DFT results

- Ge4SeTe3 in Pm, Sb substituting for Se, 1 in 4: GGA-PBEsol theoretical HOMO-LUMO energy gap ΔE_HL 0.000 eV
- YZr4N4 in I4/m: GGA-PBEsol C33 464.0 GPa, C44 115.4 GPa, isotropic Poisson ratio (VRH) 0.237, longitudinal sound velocity v_l (polycrystalline) 7.403 km s⁻¹, polycrystalline shear wave velocity 4.349 km s⁻¹, Debye temperature Θ_D from the average sound velocity 600.1 K
- Pt-Sn compound Pt7Sn in Fm-3m: GGA-PBEsol D(E) averaged from about 0.4 eV below to about 0.4 eV above E_F 0.972 states/eV per atom
- Li3RuO4 (lithium ruthenium oxide) in P2/c, neutral V_Li (site 2 of 3), 32-site supercell: GGA-PBEsol (remark: doubtful: the moment doesn't fit the electron count, so bands are partly filled on this k-mesh) theoretical largest spacing between adjacent energy levels near the Fermi level 0.257 eV, theoretical HOMO-LUMO energy gap ΔE_HL 0.000 eV
- Co-Zn-Sn compound Co2ZnSn4 in R-3m, neutral Zn_Sn (9-fold site), 28-atom simulation cell, with respect to the elemental phases: LDA (remark: doubtful: it includes the strain energy of another functional's geometry) E_form 0.91 eV
- β-Nb2C, B_C (site 1 of 2), with 4.17% boron: HSE D(E) averaged from about 0.4 eV below to about 0.4 eV above E_F 0.345 states/eV per atom
- BaVF6 (barium vanadium fluoride) in R-3m, (11-20) facet, 7.4-Å-thick slab: HISS largest local spin magnetic moment μ_spin 0.825 μB
- La-Pd-Hg compound LaPdHg in P31m, Zn_Pd (next to 6 Hg and 3 La), substituted fraction x = 1/9: SCAN+rVV10 (remark: doubtful: it includes the strain energy of another functional's geometry) ΔE_sub 0.65 eV